Relaxed structures from a DFT study of these cases:
- (cyclopentadienyl)tris(dimethylamido)hafnium adsorbed on a full inhibitor layer of (dimethylamino)dimethyl(octyl)silane (bound by SiMe2(nOct)(NMe2) + H* → SiC10H23* + C2H7N; 2.8 per nm²) on amorphous SiO2 with 4.1 OH per nm²
- the reaction O-[C10H23Si]* + HfCp(NMe2)3 → O-Hf(C5H5)(NMe2)2* + [C10H23Si]NMe2 (HfCp(NMe2)3 = (cyclopentadienyl)tris(dimethylamido)hafnium) at a full inhibitor layer of (dimethylamino)dimethyl(octyl)silane (bound by SiMe2(nOct)(NMe2) + H* → SiC10H23* + C2H7N; 2.8 per nm²) on amorphous SiO2 with 4.1 OH per nm²
- the reaction O-H* + HfCp(NMe2)3 → O-Hf(C5H5)(NMe2)2* + HNMe2 (HfCp(NMe2)3 = (cyclopentadienyl)tris(dimethylamido)hafnium) at a full inhibitor layer of (dimethylamino)dimethyl(octyl)silane (bound by SiMe2(nOct)(NMe2) + H* → SiC10H23* + C2H7N; 2.8 per nm²) on amorphous SiO2 with 4.1 OH per nm²
- (cyclopentadienyl)tris(dimethylamido)hafnium adsorbed on a full inhibitor layer of (dimethylamino)dimethyl(octyl)silane (bound by SiMe2(nOct)(NMe2) + H* → SiC10H23* + C2H7N; 2.8 per nm²), less one molecule per cell, on amorphous SiO2 with 4.1 OH per nm²
- the reaction O-H* + HfCp(NMe2)3 → O-Hf(C5H5)(NMe2)2* + HNMe2 (HfCp(NMe2)3 = (cyclopentadienyl)tris(dimethylamido)hafnium) at a full inhibitor layer of (dimethylamino)dimethyl(octyl)silane (bound by SiMe2(nOct)(NMe2) + H* → SiC10H23* + C2H7N; 2.8 per nm²), less one molecule per cell, on amorphous SiO2 with 4.1 OH per nm²
- the reaction O-[C10H23Si]* + HfCp(NMe2)3 → O-Hf(C5H5)(NMe2)2* + [C10H23Si]NMe2 (HfCp(NMe2)3 = (cyclopentadienyl)tris(dimethylamido)hafnium) at a full inhibitor layer of (dimethylamino)dimethyl(octyl)silane (bound by SiMe2(nOct)(NMe2) + H* → SiC10H23* + C2H7N; 2.8 per nm²), less one molecule per cell, on amorphous SiO2 with 4.1 OH per nm²

They can include metastable forms and reference structures, such as a clean host or a free molecule. Learned potentials proposed many of the starting structures, and made any amorphous part.

A slab (C40H100O60Si33), relaxed in r2SCAN+rVV10 with the first 34 atoms held:
233
Lattice="12.0481 0 0 -0.1842 12.0409 0 0 0 37.5" pbc="T T F"
H 6.495 8.504 6
H 1.397 2.37 6.221
H 5.891 4.253 6.189
H 11.44 11.547 6.236
O 0.269 11.591 6.618
O 0.771 2.226 6.933
O 8.161 3.645 7.092
H 10.633 4.226 7.212
Si 6.606 3.958 7.436
Si 6.571 8.685 7.449
Si 0.771 0.764 7.654
O 7.192 10.182 7.743
H 2.94 4.14 7.884
Si 9.444 3.98 8.027
O 5.941 2.668 8.148
O 7.549 7.546 8.092
O 5.076 8.57 8.086
O 2.237 0.405 8.21
O 6.488 5.182 8.481
O 9.145 0.083 8.704
O 11.695 0.874 8.784
O 9.067 5.368 8.81
O 3.884 10.753 8.875
O 9.703 2.679 8.951
Si 7.654 6.183 8.968
Si 7.948 10.878 9.001
Si 3.326 0.06 9.347
Si 10.2 1.178 9.301
Si 4.285 9.267 9.312
O 8.806 9.659 9.647
O 2.968 8.441 9.835
O 6.863 11.426 10.101
O 5.329 9.28 10.562
O 2.308 11.819 10.685
Si 3.008 4.294 9.331
O 3.025 5.891 9.452
O 4.476 1.16 9.663
Si 5.368 2.514 9.674
O 4.373 3.737 9.992
O 1.788 3.612 10.16
O 7.303 6.441 10.524
Si 2.86 7.017 10.566
O 6.521 2.635 10.833
O 10.313 1.079 10.909
Si 9.204 9.464 11.207
O 1.416 6.789 11.264
O 10.7 9.977 11.443
O 11.717 3.233 11.575
O 4.142 7.023 11.574
Si 1.283 3.313 11.674
O 9.001 7.955 11.72
Si 7.101 11.459 11.71
O 9.037 3.142 11.833
Si 4.962 8.4 11.908
Si 10.446 2.317 11.961
Si 7.586 2.435 12.048
Si 7.655 7.08 11.959
Si 1.986 0.299 12.122
O 7.881 0.851 12.109
O 8.201 10.362 12.089
O 1.967 1.93 12.216
O 0.295 11.833 12.305
O 6.404 7.989 12.507
O 1.659 4.578 12.65
Si 1.145 6.127 12.722
Si 11.429 10.589 12.744
O 5.846 11.202 12.701
O 3.944 9.238 12.845
O 7.949 5.98 13.096
O 11.664 6.208 13.262
O 0.3 9.363 13.263
O 2.703 11.615 13.26
O 10.736 1.777 13.453
O 7.119 2.789 13.575
O 1.932 7.152 13.727
O 10.363 11.194 13.815
Si 3.324 10.273 13.927
Si 1.142 8.468 14.318
Si 5.928 11.207 14.349
Si 10.292 0.622 14.501
Si 8.27 6.219 14.68
H 4.353 5.895 14.79
Si 11.227 6.564 14.814
O 9.685 7.006 14.806
H 7.164 9.369 14.817
O 6.203 0.684 14.851
O 8.752 0.974 14.857
Si 7.361 1.797 14.858
O 2.269 9.476 14.873
O 7.14 10.328 14.938
O 4.506 10.708 14.914
O 7.114 7.179 15.294
O 0.061 7.85 15.35
H 5.371 4.592 15.415
H 0.817 2.62 15.505
H 2.204 3.72 15.459
O 8.5 4.843 15.47
O 11.548 5.314 15.741
C 4.835 5.504 15.692
H 7.829 4.205 15.755
O 11.148 0.67 15.862
H 10.372 9.54 16.035
C 1.443 3.281 16.109
H 4.205 8.565 16.129
O 7.171 2.628 16.24
H 4.039 5.219 16.385
Si 5.944 6.808 16.43
H 1.412 11.594 16.543
H 8.961 10.44 16.573
C 9.988 10.174 16.835
H 1.953 2.66 16.851
Si 0.385 4.577 16.921
C 4.978 8.325 16.856
H 4.273 1.926 16.984
H 5.617 9.203 16.968
H 0.849 10.039 17.093
H 2.176 6.258 17.177
Si 11.076 11.649 17.152
C 0.816 11.111 17.326
H 5.936 11.694 17.388
H 7.681 11.948 17.44
H 10.574 3.104 17.544
H 8.667 7.368 17.501
Si 6.617 2.055 17.737
H 7.344 5.278 17.727
H 9.951 9.566 17.743
C 4.794 2.4 17.82
H 4.588 3.472 17.787
H 4.478 8.162 17.814
C 6.915 0.221 17.875
C 1.428 5.825 17.854
C 6.88 6.243 17.938
H 3.446 10.863 17.917
C 11.188 3.835 18.074
H 0.802 6.665 18.182
C 7.981 7.227 18.345
H 10.531 4.625 18.448
H 9.743 1.019 18.512
H 8.522 3.29 18.586
H 7.556 8.218 18.55
C 10.66 0.459 18.701
H 4.371 2.004 18.748
H 2.634 9.52 18.686
C 1.491 11.331 18.685
H 2.585 4.228 18.764
H 6.186 6.078 18.772
C 2.823 10.598 18.782
H 1.831 0.363 18.856
H 11.647 3.343 18.932
H 10.644 7.62 18.912
H 6.743 11.981 18.932
C 7.571 2.99 19.044
H 3.918 6.349 18.956
H 11.391 1.148 19.123
C 2.121 5.178 19.063
H 7.045 3.928 19.246
H 5.431 10.131 19.223
H 9.086 5.716 19.392
H 0.838 10.989 19.498
H 10.251 11.745 19.462
C 8.785 6.757 19.55
C 3.192 6.043 19.719
H 1.369 4.913 19.818
C 10.021 7.602 19.817
H 9.721 8.643 19.998
H 2.739 6.969 20.094
C 3.6 10.865 20.064
H 3.86 11.931 20.114
H 8.316 1.327 20.24
H 4.611 8.971 20.239
C 4.874 10.033 20.161
H 0.605 8.073 20.327
H 7.628 9.962 20.31
C 7.871 2.316 20.388
H 4.425 4.439 20.444
H 8.144 6.745 20.441
H 9.725 3.355 20.582
C 3.923 5.328 20.849
H 11.184 6.077 20.792
H 5.672 6.583 20.836
H 2.961 10.67 20.935
H 6.942 2.154 20.95
C 10.855 7.107 20.989
C 8.835 3.176 21.199
H 6.963 8.619 21.215
C 0.024 7.985 21.255
C 7.135 9.701 21.255
C 5.79 10.415 21.317
H 5.959 11.5 21.305
H 8.387 4.164 21.366
H 11.736 9.002 21.499
H 3.193 4.955 21.579
C 4.947 6.2 21.565
H 10.222 7.057 21.882
H 4.445 7.084 21.981
H 1.286 6.47 22.113
H 6.151 4.561 22.275
H 9.014 9.514 22.337
H 5.298 10.196 22.273
H 9.657 1.574 22.383
C 0.93 7.475 22.373
H 1.823 8.107 22.428
C 8.055 10.032 22.421
C 9.278 2.593 22.532
H 11.225 3.482 22.503
H 8.258 11.105 22.467
H 7.525 6.592 22.595
C 5.691 5.474 22.679
H 8.418 2.505 23.209
C 10.364 3.444 23.181
H 10.007 4.479 23.272
C 6.768 6.325 23.342
H 4.973 5.14 23.438
H 7.603 9.74 23.373
H 0.969 4.423 23.496
H 6.326 7.272 23.673
C 0.251 7.438 23.737
H 11.47 6.726 23.752
H 11.896 8.421 23.997
H 7.868 4.672 24.212
H 1.525 2.938 24.268
H 11.192 1.922 24.453
C 1.105 3.929 24.46
C 7.437 5.628 24.519
H 0.948 7.14 24.522
C 10.798 2.941 24.551
H 8.241 6.234 24.942
H 1.847 4.503 25.018
H 9.916 2.868 25.198
C 11.843 3.824 25.232
H 6.716 5.424 25.315
H 11.424 4.826 25.378
H -0.004 3.429 26.232

A slab (C40H100O60Si33), relaxed in r2SCAN+rVV10 with the first 34 atoms held:
233
Lattice="12.0481 0 0 -0.1842 12.0409 0 0 0 37.5" pbc="T T F"
H 6.495 8.504 6
H 1.397 2.37 6.221
H 5.891 4.253 6.189
H 11.44 11.547 6.236
O 0.269 11.591 6.618
O 0.771 2.226 6.933
O 8.161 3.645 7.092
H 10.633 4.226 7.212
Si 6.606 3.958 7.436
Si 6.571 8.685 7.449
Si 0.771 0.764 7.654
O 7.192 10.182 7.743
H 2.94 4.14 7.884
Si 9.444 3.98 8.027
O 5.941 2.668 8.148
O 7.549 7.546 8.092
O 5.076 8.57 8.086
O 2.237 0.405 8.21
O 6.488 5.182 8.481
O 9.145 0.083 8.704
O 11.695 0.874 8.784
O 9.067 5.368 8.81
O 3.884 10.753 8.875
O 9.703 2.679 8.951
Si 7.654 6.183 8.968
Si 7.948 10.878 9.001
Si 3.326 0.06 9.347
Si 10.2 1.178 9.301
Si 4.285 9.267 9.312
O 8.806 9.659 9.647
O 2.968 8.441 9.835
O 6.863 11.426 10.101
O 5.329 9.28 10.562
O 2.308 11.819 10.685
Si 3.014 4.299 9.335
O 3.029 5.895 9.463
O 4.478 1.161 9.663
Si 5.369 2.515 9.671
O 4.38 3.739 9.994
O 1.797 3.62 10.168
O 7.318 6.46 10.523
Si 2.856 7.022 10.576
O 6.55 2.639 10.802
O 10.311 1.065 10.907
Si 9.194 9.473 11.212
O 1.411 6.795 11.273
O 10.679 10.015 11.443
O 11.733 3.213 11.57
O 4.138 7.034 11.584
Si 1.299 3.32 11.684
O 9.004 7.97 11.748
Si 7.084 11.477 11.698
O 9.066 3.134 11.881
Si 4.966 8.406 11.922
Si 10.477 2.285 11.963
Si 7.587 2.432 12.036
Si 7.666 7.075 11.973
Si 1.995 0.305 12.127
O 7.903 0.854 12.085
O 8.168 10.358 12.104
O 1.991 1.939 12.218
O 0.288 11.872 12.307
O 6.405 7.966 12.521
O 1.643 4.592 12.659
Si 1.125 6.143 12.736
Si 11.422 10.624 12.74
O 5.808 11.256 12.657
O 3.954 9.255 12.853
O 7.976 5.939 13.056
O 0.313 9.409 13.237
O 11.639 6.219 13.267
O 2.703 11.614 13.264
O 10.759 1.769 13.462
O 7.087 2.818 13.53
H 5.002 5.324 13.559
O 1.896 7.182 13.74
H 9.311 3.867 13.768
O 10.33 11.204 13.807
Si 3.334 10.28 13.949
H 7.845 10.178 14.202
Si 1.116 8.509 14.319
Si 5.911 11.293 14.305
Si 10.259 0.632 14.513
C 4.759 5.008 14.577
Si 8.49 5.705 14.59
H 4.967 3.939 14.653
O 9.182 4.232 14.651
H 3.682 5.153 14.708
O 6.149 0.778 14.77
O 8.715 1.008 14.8
Si 11.259 6.544 14.849
O 7.139 10.383 14.826
Si 7.339 1.873 14.859
O 9.668 6.785 14.942
O 2.257 9.5 14.887
O 4.526 10.744 14.917
H 4.211 7.835 15.242
H 5.885 8.36 15.2
O -0.017 7.925 15.313
H 0.625 2.56 15.443
O 7.308 5.875 15.639
O 11.83 5.366 15.738
C 5.158 7.797 15.79
O 11.082 0.642 15.886
H 2.115 3.403 15.884
Si 5.667 6.004 15.864
H 10.426 9.525 16.143
O 7.143 2.6 16.274
C 1.169 3.013 16.273
H 8.964 10.379 16.634
H 1.352 11.613 16.63
H 4.235 1.259 16.681
H 4.272 2.998 16.948
C 9.994 10.155 16.921
H 1.407 2.22 16.985
Si 0.177 4.401 17.011
H 4.525 9.434 17.061
H 10.057 3.211 17.186
C 4.985 8.446 17.167
H 5.932 11.523 17.179
Si 11.014 11.682 17.225
C 4.563 2.04 17.373
H 0.863 10.145 17.433
H 7.646 11.9 17.357
H 6.87 9.418 17.548
C 0.773 11.238 17.484
Si 6.407 1.903 17.623
C 5.3 5.355 17.563
C 6.833 0.087 17.736
H 5.783 4.396 17.694
H 4.226 5.213 17.704
H 1.983 5.941 17.65
C 10.619 3.91 17.808
H 6.914 7.701 17.84
H 4.274 7.855 17.759
H 9.952 9.554 17.836
H 10.003 4.807 17.933
C 6.284 8.591 17.959
H 3.394 11.477 18.008
C 1.235 5.369 18.215
H 4.018 1.91 18.31
H 5.66 6.017 18.351
H 9.593 1.066 18.463
C 10.528 0.557 18.704
H 2.58 3.752 18.692
H 0.619 6.114 18.735
H 1.599 0.79 18.807
H 8.048 3.272 18.756
H 10.756 3.465 18.795
C 1.421 11.733 18.784
H 6.613 11.788 18.773
C 2.861 11.251 18.937
H 2.87 10.157 19.024
H 11.228 1.304 19.081
C 7.12 2.805 19.112
C 1.936 4.458 19.229
H 6.476 3.638 19.412
C 6.004 8.819 19.438
H 5.267 9.624 19.544
H 10.142 11.893 19.516
H 0.827 11.415 19.649
H 1.195 3.839 19.753
H 3.484 5.858 19.75
H 5.517 7.922 19.848
H 4.691 11.775 19.939
H 7.609 10.14 20.001
H 3.597 0.91 20.144
H 7.969 1.047 20.069
H 8.026 8.44 20.077
C 3.612 11.872 20.112
C 7.428 1.957 20.349
C 2.781 5.192 20.264
C 7.222 9.153 20.289
H 4.133 3.541 20.551
H 6.493 1.618 20.815
H 9.185 3.059 20.887
H 2.139 5.839 20.873
C 3.555 4.24 21.17
C 8.269 2.704 21.376
H 9.712 9.469 21.519
H 3.498 10.202 21.464
C 3.308 11.283 21.485
H 5.308 5.425 21.567
H 2.845 3.625 21.738
H 7.736 3.603 21.71
H 2.247 11.405 21.73
C 6.89 9.146 21.781
H 5.907 9.609 21.923
C 4.497 4.949 22.135
H 6.784 8.107 22.118
H 9.14 0.934 22.216
H 5.222 11.848 22.277
H 7.893 10.937 22.398
C 9.325 9.337 22.532
H 4.135 0.968 22.596
C 8.637 1.842 22.573
H 3.959 5.765 22.635
C 4.165 11.933 22.565
H 5.576 3.17 22.708
C 7.904 9.873 22.658
H 9.363 8.269 22.763
H 7.719 1.499 23.071
H 10.469 2.836 23.092
C 5.084 4.024 23.193
H 10.005 9.85 23.215
H 6.946 5.038 23.545
C 9.536 2.536 23.585
H 7.582 9.812 23.703
H 4.265 3.598 23.788
H 9.06 3.464 23.925
H 4.203 10.269 23.923
C 3.988 11.343 23.957
C 6.074 4.713 24.124
H 2.94 11.436 24.263
H 10.333 0.734 24.445
H 5.619 5.628 24.521
H 5.941 11.905 24.706
C 9.856 1.661 24.789
H 6.94 2.883 24.904
H 4.865 1.048 25.04
C 4.889 12.018 24.982
H 8.92 1.355 25.273
H 11.679 2.661 25.33
C 6.515 3.819 25.275
C 10.751 2.339 25.817
H 5.668 3.562 25.914
H 7.269 4.303 25.899
H 4.759 11.597 25.981
H 10.261 3.253 26.171
H 11.597 0.536 26.672
C 11.076 1.438 27
H 10.163 1.122 27.511
H 11.712 1.941 27.731

A slab (C51H123HfN3O60Si33), relaxed in r2SCAN+rVV10 with the first 34 atoms held:
271
Lattice="12.0481 0 0 -0.1842 12.0409 0 0 0 35" pbc="T T F"
H 6.495 8.504 6
H 1.397 2.37 6.221
H 5.891 4.253 6.189
H 11.44 11.547 6.236
O 0.269 11.591 6.618
O 0.771 2.226 6.933
O 8.161 3.645 7.092
H 10.633 4.226 7.212
Si 6.606 3.958 7.436
Si 6.571 8.685 7.449
Si 0.771 0.764 7.654
O 7.192 10.182 7.743
H 2.94 4.14 7.884
Si 9.444 3.98 8.027
O 5.941 2.668 8.148
O 7.549 7.546 8.092
O 5.076 8.57 8.086
O 2.237 0.405 8.21
O 6.488 5.182 8.481
O 9.145 0.083 8.704
O 11.695 0.874 8.784
O 9.067 5.368 8.81
O 3.884 10.753 8.875
O 9.703 2.679 8.951
Si 7.654 6.183 8.968
Si 7.948 10.878 9.001
Si 3.326 0.06 9.346
Si 10.2 1.178 9.301
Si 4.285 9.267 9.312
O 8.806 9.659 9.647
O 2.968 8.441 9.835
O 6.863 11.426 10.101
O 5.329 9.28 10.562
O 2.308 11.819 10.685
Si 3.001 4.313 9.344
O 2.937 5.902 9.532
O 4.473 1.174 9.67
Si 5.372 2.529 9.684
O 4.386 3.766 9.982
O 1.801 3.595 10.171
O 7.304 6.476 10.511
Si 2.795 7.045 10.642
O 10.341 1.084 10.909
O 6.532 2.655 10.857
Si 9.226 9.481 11.194
O 1.381 6.799 11.427
O 10.728 10.003 11.356
O 11.746 3.255 11.6
O 4.111 7.054 11.611
Si 1.317 3.336 11.697
O 9.024 7.982 11.723
Si 7.109 11.478 11.693
O 9.085 3.14 11.89
Si 7.681 7.094 11.947
Si 4.968 8.412 11.923
Si 10.501 2.303 11.97
Si 2.036 0.327 12.127
O 7.923 0.857 12.072
Si 7.612 2.435 12.068
O 8.208 10.37 12.092
O 1.997 1.951 12.228
O 0.354 11.836 12.319
O 6.412 7.966 12.517
O 5.835 11.248 12.649
O 1.71 4.579 12.688
Si 11.482 10.571 12.664
O 3.97 9.294 12.842
Si 1.178 6.114 12.923
O 8.046 5.944 12.994
H 5.495 5.214 13.248
O 0.33 9.321 13.151
O 2.803 11.699 13.248
O 10.814 1.759 13.46
O 7.21 2.771 13.615
O 10.372 11.156 13.693
O 11.831 6.008 13.766
O 1.99 7.23 13.809
H 9.353 3.964 13.934
Si 3.371 10.338 13.928
H 3.935 5.202 14.048
H 7.787 9.983 14.081
C 4.994 4.982 14.19
Si 1.163 8.553 14.314
Si 5.955 11.225 14.295
H 5.094 3.908 14.358
Si 10.366 0.551 14.455
Si 8.549 5.894 14.548
O 7.127 10.216 14.746
O 6.265 0.695 14.792
O 8.825 0.887 14.783
O 9.221 4.423 14.77
O 9.691 7.021 14.817
O 2.238 9.63 14.835
Si 7.469 1.763 14.896
H 4.102 7.643 14.861
O 4.558 10.738 14.928
Si 11.243 6.68 15.209
H 1.163 4.503 15.407
O 0.087 8.059 15.394
O 7.298 6.16 15.504
H 5.533 8.434 15.488
Si 5.653 5.979 15.627
H 10.387 9.423 15.557
C 4.806 7.645 15.697
O 11.222 0.469 15.813
H 2.859 4.474 15.832
H 8.993 10.4 15.952
H 11.328 3.594 16.223
C 1.874 4.793 16.181
H 1.871 5.877 16.281
H 2.518 2.012 16.428
O 7.361 2.374 16.382
C 9.915 9.984 16.354
O 11.342 5.951 16.606
H 4.527 0.786 16.713
H 3.162 8.546 16.794
H 1.368 11.494 16.828
H 0.882 1.652 16.901
C 4.056 7.955 17.008
Si 10.978 11.342 17.038
H 7.868 11.507 17.01
H 4.488 2.497 17.141
H 9.606 9.282 17.125
C 10.975 3.294 17.205
H 5.945 4.149 17.217
C 5.36 5.064 17.211
H 6.161 11.124 17.155
C 1.82 2.071 17.262
H 10.969 2.211 17.271
H 9.946 3.642 17.282
H 4.309 4.804 17.308
H 0.907 9.872 17.276
H 7.734 7.698 17.366
C 4.848 1.52 17.453
H 3.692 7.024 17.457
C 0.706 10.925 17.489
Si 6.681 1.472 17.646
H 7.966 4.783 17.556
C 6.973 11.709 17.589
Si 1.539 3.844 17.743
H 11.251 8.502 17.822
H 5.957 8.667 17.756
C 4.905 8.704 18.045
H 4.638 9.765 18.03
H 2.198 1.432 18.054
H 5.631 5.658 18.084
H 1.537 7.288 18.229
H 9.55 0.757 18.277
N 11.842 3.86 18.288
H 4.364 1.276 18.399
N 9.021 6.419 18.445
C 8.139 7.546 18.374
C 8.346 5.147 18.515
H 3.128 11.474 18.523
C 10.063 12.002 18.537
H 7.141 11.318 18.594
Hf 10.943 5.987 18.707
H 8.653 8.461 18.675
C 11.631 8.219 18.792
H 9.021 4.377 18.923
H 2.955 5.484 18.9
H 9.472 11.179 18.948
C 0.835 7.559 19.008
C 1.042 11.224 18.953
H 4.408 3.52 19.087
H 7.292 7.406 19.061
H 0.958 0.218 19.187
H 0.001 1.936 19.154
C 2.516 4.527 19.207
H 7.513 5.19 19.232
H 10.89 0.319 19.337
C 7.212 2.216 19.272
H 8.307 2.219 19.343
H 6.901 3.262 19.323
H 2.742 9.972 19.338
C 2.51 11.04 19.316
C 11.749 2.942 19.451
H 5.13 7.141 19.506
C 4.763 8.176 19.466
H 0.424 10.603 19.604
H 3.703 8.121 19.739
H 10.725 2.91 19.827
C 3.617 3.661 19.822
H 3.232 2.658 20.043
H 1.797 4.803 19.983
C 11.126 8.598 20.059
H 6.522 9.211 20.139
H 10.171 9.07 20.248
H 0.346 3.269 20.26
H 6.736 0.388 20.365
C 1.087 7.595 20.399
C 6.622 1.474 20.475
H 5.542 1.654 20.516
C 5.507 9.01 20.501
H 5.021 9.988 20.594
H 2.641 0.661 20.681
N 10.637 5.505 20.729
C 2.861 11.68 20.659
H 8.646 6.218 20.791
H 3.948 11.789 20.756
H 1.944 7.158 20.895
H 4.3 5.338 21.008
C 0.022 8.245 21.033
C 4.224 4.247 21.099
H 5.251 3.881 21.211
H 0.548 4.956 21.302
C 9.416 5.825 21.451
C 11.603 5.101 21.724
H 1.26 10.732 21.75
H 8.293 1.569 21.827
C 7.242 1.883 21.807
H 6.18 7.427 21.789
H 7.581 10.387 21.832
H 7.251 2.978 21.891
C 5.57 8.337 21.867
H 2.799 9.921 21.89
C 2.333 10.915 21.867
H 9.011 4.947 21.982
H 4.562 8.005 22.147
H -0.095 8.373 22.1
H 11.311 4.172 22.243
H 9.615 6.592 22.218
H 2.441 4.29 22.334
H 3.335 2.782 22.379
C 3.456 3.874 22.361
H 11.713 5.879 22.498
H 8.22 8.887 22.506
C 7.544 9.725 22.701
H 6.39 0.2 22.828
C 6.495 1.281 22.987
H 5.473 1.681 23.004
C 6.128 9.229 22.973
H 5.456 10.086 23.109
H 2.262 0.564 23.172
C 2.581 11.629 23.188
H 3.652 11.845 23.3
H 5.204 3.989 23.597
C 4.154 4.308 23.642
H 7.94 10.284 23.552
H 4.174 5.402 23.707
H 6.114 8.678 23.919
H 8.164 1.094 24.32
C 7.154 1.518 24.338
H 1.037 10.595 24.264
H 2.627 9.878 24.43
C 2.098 10.838 24.397
H 7.277 2.596 24.507
H 3.47 2.627 24.784
C 3.517 3.719 24.893
H 2.476 4.057 24.975
H 6.039 11.878 25.3
C 6.346 0.914 25.481
H 5.338 1.342 25.454
H 1.94 0.491 25.707
C 2.295 11.581 25.711
H 3.352 11.803 25.879
H 5.319 3.776 26.055
C 4.266 4.058 26.174
H 4.258 5.143 26.326
H 9.055 0.813 26.415
H 1.938 11.001 26.563
C 6.945 1.124 26.868
H 8.001 11.387 26.866
C 8.28 0.416 27.073
H 7.066 2.198 27.05
H 3.728 2.271 27.274
C 3.687 3.357 27.395
H 2.64 3.63 27.543
H 6.231 0.769 27.618
H 8.634 0.526 28.099
H 4.232 3.612 28.306
